AlAs (aluminum arsenide)
functional: PET-OMAD-S (machine-learned potential)
polycrystalline P-wave velocity: 5.608 km s⁻¹
polycrystalline shear wave velocity: 3.146 km s⁻¹
Debye temperature derived from elastic moduli: 367.0 K
experimental value: longitudinal speed of sound = 5.7 km/s (approximate, derived from GaAs/AlAs superlattice line frequencies with elastic model, along growth axis, Raman folded acoustic phonons), Debye temperature = 400 K (sphalerite)

TiSiC2 (P-4m2), +2% biaxial strain in the (110) plane
functional: GGA-PBEsol
polycrystalline P-wave velocity: 8.395 km s⁻¹
polycrystalline shear wave velocity: 3.832 km s⁻¹
Debye temperature derived from elastic moduli: 566.0 K

Ta (tantalum metal) (Im-3m)
functional: r²SCAN
bulk resistivity at room temperature: 14.4 μΩ-cm
experimental value: resistivity = 13.4 μΩ cm (293 K)

NaMg<sub>5</sub> (P-62m)
functional: GGA-PBEsol
K<sub>0</sub>: 30 GPa

InP (indium(III) phosphide)
functional: GLLB-SC
conduction-band effective mass: 0.08 m_e
experimental value: electron mass = 0.079 m_e (298 K, density-of-states)

IrRhAg2 (P3m1)
functional: GGA-PBEsol
calculated energy band gap: 0.00 eV

zinc-blende beryllium selenide (F-43m)
functional: GW (G0W0 from PBE)
calculated minimum direct energy gap: 5.724 eV
experimental value: smallest direct gap = 5.5 eV (zincblende, direct gap at zone centre)

cubic lithium bismuthide (Fm-3m)
functional: HSE
calculated energy band gap: 0.75 eV
experimental value: band gap = 0.7 eV (thermal gap)

TiCu2Ga (Fm-3m)
functional: GGA-PBEsol
volumetric mass density: 7.755 g/cm3
mean distance to the closest neighbouring atom: 2.572 Å
cell parameter a: 5.940 Å
mean distance d<sub>avg</sub> of the 8 nearest atoms from the Ga site: 2.572 Å

HfCu<sub>2</sub>In (Fm-3m)
functional: LDA (VWN)
electronic DOS in a window of about ±0.2 eV centered on the Fermi energy: 0.321 states/eV per atom
average Fermi velocity: 7.355 10⁵ m/s

TiRhAl<sub>2</sub> (P3m1)
functional: GGA-PBEsol
lowest Γ-point phonon frequency excluding acoustic modes (imaginary reported as negative): 92.36 1/cm

gamma-titanium aluminide, P = 6 GPa
functional: PET-OMat-S (machine-learned potential)
mean atomic volume: 15.4 Å³/atom